{"formula": "SiMe2Cl2 adsorbed on bare monoclinic ZrO2(-111)", "case": "molecular adsorbate, areal density 0.75 nm⁻²", "xc": "r²SCAN+rVV10", "remark": "at best metastable, as a reacted form is lower in r2SCAN+rVV10", "E_def(surface) [eV]": 0.09, "adsorbate deformation energy [eV]": 0.09, "interaction energy (E_int) of the distorted fragments, adsorbate and surface [eV]": -1.05, "nonlocal correlation contribution to the adsorption energy (dispersion) [eV]": -0.44}
{"formula": "Si2H6 on the wurtzite ZnO (10-10) surface, bare", "case": "molecular adsorbate, areal density 0.75 nm⁻²", "xc": "r²SCAN+rVV10", "remark": "at best metastable, as a reacted form is lower in r2SCAN+rVV10", "E_def(surface) [eV]": 0.11, "adsorbate deformation energy [eV]": 0.09, "interaction energy (E_int) of the distorted fragments, adsorbate and surface [eV]": -1.04, "nonlocal correlation contribution to the adsorption energy (dispersion) [eV]": -0.31}
{"formula": "B2H6 on GaN(0001), top Ga atoms three-quarters OH-terminated and one-quarter H2O-terminated", "case": "molecular adsorbate, areal density 0.95 nm⁻²", "xc": "r²SCAN+rVV10", "remark": "the slab has an unscreened polarization field; the surface is metastable, as it has a lower form; at best metastable, as a reacted form is lower in r2SCAN+rVV10", "E_def(surface) [eV]": 0.01, "adsorbate deformation energy [eV]": 0.00, "interaction energy (E_int) of the distorted fragments, adsorbate and surface [eV]": -0.32, "nonlocal correlation contribution to the adsorption energy (dispersion) [eV]": -0.17}
{"formula": "BF3 on amorphous HfO2 (6.7 F per nm²)", "case": "molecular adsorbate, areal density 0.84 nm⁻²", "xc": "r²SCAN+rVV10", "remark": "one small patch, and a learned potential made the glass; the surface is metastable, as it has a lower form", "E_def(surface) [eV]": 0.74, "adsorbate deformation energy [eV]": 2.01, "interaction energy (E_int) of the distorted fragments, adsorbate and surface [eV]": -4.44, "nonlocal correlation contribution to the adsorption energy (dispersion) [eV]": -0.27, "change in zero-point energy upon adsorption [eV]": 0.04, "highest harmonic vibrational frequency of the adsorbate [cm⁻¹]": 1301}
{"formula": "ZrCp(NMe2)3 adsorbed on α-cristobalite SiO2(101) with 4.9 F per nm²", "case": "molecular adsorbate, areal density 0.61 nm⁻²", "xc": "r²SCAN+rVV10", "remark": "at best metastable, as a reacted form is lower in r2SCAN+rVV10", "E_def(surface) [eV]": 0.01, "adsorbate deformation energy [eV]": 0.02, "interaction energy (E_int) of the distorted fragments, adsorbate and surface [eV]": -0.67, "nonlocal correlation contribution to the adsorption energy (dispersion) [eV]": -0.49}
{"formula": "BCl3 on beta-Si3N4 (10-10) having 4.5 NH2/nm² plus 4.5 NH/nm²", "case": "molecular adsorbate, areal density 0.76 nm⁻²", "xc": "r²SCAN+rVV10", "E_def(surface) [eV]": 0.65, "adsorbate deformation energy [eV]": 1.74, "interaction energy (E_int) of the distorted fragments, adsorbate and surface [eV]": -4.14, "nonlocal correlation contribution to the adsorption energy (dispersion) [eV]": -0.34, "change in zero-point energy upon adsorption [eV]": 0.03, "highest harmonic vibrational frequency of the adsorbate [cm⁻¹]": 923}
{"formula": "trisilylamine adsorbed on fluorinated anatase TiO2(101), with 5.2 terminal F and 5.2 bridging F per nm²", "case": "molecular adsorbate, areal density 0.86 nm⁻²", "xc": "r²SCAN+rVV10", "remark": "the gap nearly closes, so it's sensitive to the cell and method; at best metastable, as a reacted form is lower in r2SCAN+rVV10", "E_def(surface) [eV]": 0.01, "adsorbate deformation energy [eV]": 0.03, "interaction energy (E_int) of the distorted fragments, adsorbate and surface [eV]": -0.45, "nonlocal correlation contribution to the adsorption energy (dispersion) [eV]": -0.32}
{"formula": "hexafluoroacetylacetone (enol) adsorbed on fluorinated bixbyite In2O3(111), with 3.4 bridging F per nm²", "case": "molecular adsorbate, areal density 0.56 nm⁻²", "xc": "r²SCAN+rVV10", "remark": "at best metastable, as a reacted form is lower in r2SCAN+rVV10; a bond of the surface opens", "E_def(surface) [eV]": 1.44, "adsorbate deformation energy [eV]": 2.48, "interaction energy (E_int) of the distorted fragments, adsorbate and surface [eV]": -5.49, "nonlocal correlation contribution to the adsorption energy (dispersion) [eV]": -0.63}
{"formula": "SiH3(NiPr2) adsorbed on bare TiN(111), ending in Ti", "case": "coverage 1.08 per nm², intact", "xc": "r²SCAN+rVV10", "remark": "the slab's magnetism is unchecked; the slab's magnetism is probably much exaggerated; at best metastable, as a reacted form is lower in r2SCAN+rVV10", "E_def(surface) [eV]": 0.11, "adsorbate deformation energy [eV]": 2.22, "interaction energy (E_int) of the distorted fragments, adsorbate and surface [eV]": -5.39, "nonlocal correlation contribution to the adsorption energy (dispersion) [eV]": -0.75}
{"formula": "InMe3 adsorbed on bare amorphous Al2O3", "case": "coverage 0.90 per nm², intact", "xc": "r²SCAN+rVV10", "remark": "partly dissociated, with a bond stretched by over 18%; one small patch, and a learned potential made the glass; at best metastable, as a reacted form is lower in r2SCAN+rVV10", "E_def(surface) [eV]": 1.00, "adsorbate deformation energy [eV]": 1.94, "interaction energy (E_int) of the distorted fragments, adsorbate and surface [eV]": -4.75, "nonlocal correlation contribution to the adsorption energy (dispersion) [eV]": -0.33}
{"formula": "aniline/Re(0001) (clean surface)", "case": "molecular adsorbate, areal density 0.95 nm⁻²", "xc": "r²SCAN+rVV10", "E_def(surface) [eV]": 0.14, "adsorbate deformation energy [eV]": 1.31, "interaction energy (E_int) of the distorted fragments, adsorbate and surface [eV]": -4.52, "nonlocal correlation contribution to the adsorption energy (dispersion) [eV]": -0.89}